DFT results

C4 Ca2 Fe1 Mg1 O12 [No. 2] by r²SCAN+U => average vibrational frequency of the calcium atoms 208 cm-1, average vibrational frequency of the magnesium atoms 309 cm-1, average vibrational frequency of the iron atoms 201 cm-1, average vibrational frequency of the carbon atoms 1015 cm-1, average vibrational frequency of the oxygen atoms 516 cm-1
ordered ZrSe₀.₅S₁.₅ [No. 12] by r²SCAN + spin-orbit coupling (remark: The undoped crystal's own electrons and holes change the coefficient by 10 μV/K or more up to 10¹⁹ per cm³ at 900 K, and the second set's often at heavier doping and lower temperature too. Those values hang on the gap, and on giving electrons and holes the same relaxation time. r2SCAN usually makes a gap too narrow. HSE06 gives these bands a gap of 1.26 eV) => undoped conductivity σ divided by scattering time τ at 600 K 0.0020 ×10¹⁸ per Ω m s, undoped conductivity σ divided by scattering time τ at 900 K 0.065 ×10¹⁸ per Ω m s
Cu1 Se3 Sr1 Y1 [No. 63] by HSE06 + spin-orbit coupling => intrinsic electron or hole concentration at 900 K 7.1e+14 cm^-3
Ge3AsP2 [C2/m], at 600 K by r²SCAN+rVV10 => median vg (heat carriers, lowest-κ direction) 0.80 km/s, median phonon scattering time for heat-carrying modes in the direction of poorest heat conduction 30 ps
Fe1 O6 Rh1 Sr1 [No. 149] by r²SCAN+U (remark: without LO-TO splitting) => highest-frequency Γ mode without LO–TO splitting 662 cm-1
Ba2 O6 Sr1 W1 [No. 148], Sr 3d5/2 level by HSE => binding energy relative to the valence band maximum 128.63 eV
Co1 Mg2 O8 Ta2 [No. 15] by r²SCAN+U => 1D u_rms(Mg) at 0 K 0.050 Å, 1D u_rms(Co) at 0 K 0.041 Å, 1D u_rms(Ta) at 0 K 0.028 Å, 1D u_rms(O) at 0 K 0.054 Å
ordered Ba₁.₅Sr₀.₅NF [No. 8], hole transport by r²SCAN + spin-orbit coupling (remark: The undoped crystal's own electrons and holes change the coefficient by 10 μV/K or more up to 10¹⁸ per cm³ at 900 K, and the second set's often at heavier doping and lower temperature too. Those values hang on the gap, and on giving electrons and holes the same relaxation time. r2SCAN usually makes a gap too narrow. HSE06 gives these bands a gap of 2.14 eV; The holes are so heavy that they may hop rather than move in bands, which the calculation assumes) => (PF/τ)_max (300 K) 13 ×10¹⁰ W/(m K² s), (PF/τ)_max (600 K) 14 ×10¹⁰ W/(m K² s), (PF/τ)_max (900 K) 14 ×10¹⁰ W/(m K² s)
La5 N1 O2 S4 [No. 12], hole transport by HSE06 + spin-orbit coupling => (PF/τ)_max (300 K) 6.0 ×10¹⁰ W/(m K² s), (PF/τ)_max (600 K) 7.8 ×10¹⁰ W/(m K² s), (PF/τ)_max (900 K) 8.4 ×10¹⁰ W/(m K² s)
Ag3 Ge3 P6 Sn2 [No. 217], n-type conduction by r²SCAN + spin-orbit coupling (remark: The undoped crystal's own electrons and holes change the coefficient by 10 μV/K or more up to 10¹⁸ per cm³ at 300 K, up to 10¹⁹ at 600 K and up to 10²⁰ at 900 K, and the second set's often at heavier doping and lower temperature too. Those values hang on the gap, and on giving electrons and holes the same relaxation time. r2SCAN usually makes a gap too narrow. HSE06 gives these bands a gap of 0.49 eV) => Seebeck coefficient α for a doping density of 1e+18/cm³ at 900 K -72 uV/K, Seebeck coefficient α for a doping density of 1e+19/cm³ at 900 K -100 uV/K, Seebeck coefficient α for a doping density of 1e+20/cm³ at 900 K -198 uV/K, Seebeck coefficient α for a doping density of 1e+21/cm³ at 900 K -98 uV/K
Ce2N2Se [P-3m1] by r²SCAN => theoretical E_gap 1.1 eV
Ca1 La3 O8 V1 [No. 63] by HSE => optical dielectric constant 3.72, real part of the refractive index 1.93, double refraction 0.063, reflectance in the transparent region below the gap 0.100, αe 23.2 Å³ per formula unit
La1 Nb3 O9 [No. 5] by r²SCAN => average volume per atom 14 A^3/atom
CaAl2Te4 [P4/nbm], electrons by r²SCAN + spin-orbit coupling => maximum PF/τ at room temperature with a Seebeck coefficient of at least 100 μV/K in magnitude 3.4 ×10¹⁰ W/(m K² s)
Ti6Sn2As [P-62m] by r²SCAN => relative increase in electrical resistivity with temperature at room temperature 0.38 % per K, ρ(77 K) 7.5 uOhm cm, 8 nm wire resistivity at room temperature along the best of three axes 34 uOhm cm, current-weighted carrier mean free path ℓ (300 K) 5.6 nm, Drude lifetime τD at room temperature 19 fs, electronic thermal conductivity LσT at room temperature (Wiedemann–Franz) 13 W m⁻¹ K⁻¹
LiAgV2O4F4 [P2/c], electrons by r²SCAN + spin-orbit coupling (remark: The electrons are so heavy that they may hop rather than move in bands, which the calculation assumes) => Seebeck coefficient α for a doping density of 1e+18/cm³ at 900 K -864 uV/K, Seebeck coefficient α for a doping density of 1e+19/cm³ at 900 K -666 uV/K, Seebeck coefficient α for a doping density of 1e+20/cm³ at 900 K -467 uV/K, Seebeck coefficient α for a doping density of 1e+21/cm³ at 900 K -266 uV/K
Ge4 Hf5 [No. 62], at 300 K by r²SCAN => phonon frequency below which 50% of the heat is carried for a grain size of 100 nm 52 cm-1, phonon frequency below which 90% of the heat is carried for a grain size of 100 nm 111 cm-1
Ga2 Mo1 O6 Sc1 [No. 15], at 300 K by r²SCAN+U => lattice thermal conductivity κL of an individual 100 nm crystallite along the a axis 7.2 W m⁻¹ K⁻¹, b-axis lattice thermal conductivity of a single 100 nm grain 8.6 W m⁻¹ K⁻¹, phonon thermal conductivity in the c direction inside one 100 nm grain 12 W m⁻¹ K⁻¹
LiTiO(PO4) [Pnma], holes by r²SCAN + spin-orbit coupling => (PF/τ)_max (300 K) 13 ×10¹⁰ W/(m K² s), (PF/τ)_max (600 K) 21 ×10¹⁰ W/(m K² s), (PF/τ)_max (900 K) 23 ×10¹⁰ W/(m K² s)
Bi1 In1 Se2 [No. 160], hole transport by r²SCAN + spin-orbit coupling (remark: The undoped crystal's own electrons and holes change the coefficient by 10 μV/K or more up to 10¹⁸ per cm³ at 300 K, up to 10¹⁹ at 600 K and up to 10²⁰ at 900 K, and the second set's often at heavier doping and lower temperature too. Those values hang on the gap, and on giving electrons and holes the same relaxation time. r2SCAN usually makes a gap too narrow. HSE06 gives these bands a gap of 0.20 eV) => Seebeck coefficient α for a doping density of 1e+18/cm³ at 600 K 82 uV/K, Seebeck coefficient α for a doping density of 1e+19/cm³ at 600 K 288 uV/K, Seebeck coefficient α for a doping density of 1e+20/cm³ at 600 K 204 uV/K, Seebeck coefficient α for a doping density of 1e+21/cm³ at 600 K 87 uV/K
Hg1 Mg3 S4 [No. 31] by r²SCAN => optical dielectric constant 4.52, lattice contribution to the static dielectric constant 3.79, real part of the refractive index 2.13, double refraction 0.028, reflectance in the transparent region below the gap 0.130, αe 24.2 Å³ per formula unit
lithium iron phosphate [No. 62] by r²SCAN+U => maximum phonon frequency 1162 cm-1, highest zone-center longitudinal optical phonon frequency 1162 cm-1, centroid of the phonon DOS 455 cm-1, ΘD from the first moment of the phonon DOS 873 K, width of the widest forbidden frequency range between phonon bands 280 cm-1, ZPVE 84.6 meV/atom
Cl1 Lu1 O3 Ti1 [No. 12], at 600 K by r²SCAN => lattice thermal conductivity κL in the a direction 2.1 W m⁻¹ K⁻¹, b-direction phonon thermal conductivity kph 3.1 W m⁻¹ K⁻¹, κL,c 1.4 W m⁻¹ K⁻¹
PtP2S6 [C2] by r²SCAN and r²SCAN+rVV10 => optical dielectric constant 8.42, lattice contribution to the static dielectric constant 1.02, real part of the refractive index 2.90, double refraction 0.888, reflectance in the transparent region below the gap 0.238, αe 31.7 Å³ per formula unit